Simulation summary

* isolated W adatom on a pseudomorphic Ru monolayer on Ta(110): DFT-PBEsol (remark: the adatom is metastable, as it's lower once it enters or rearranges the surface; the adatom is partly embedded, or the surface buckles under it; the clean slab's structure differs between functionals; the added element's arrangement is assumed) distance to the nearest Ru atom (at its lowest site) 2.40 Å, height above the clean surface's outermost atom (at its lowest site) 1.02 Å, Bader charge (at its lowest site) 0.33 e, magnitude of its Hirshfeld spin moment (at its lowest site) 0.00 μB
* a single Ni adatom on Ru(10-10): DFT-PBEsol distance to the nearest Ru atom (at the easiest hop's saddle) 2.25 Å, height above the clean surface's outermost atom (at the easiest hop's saddle) 1.44 Å, Bader charge (at the easiest hop's saddle) 0.03 e, magnitude of its Hirshfeld spin moment (at the easiest hop's saddle) 0.00 μB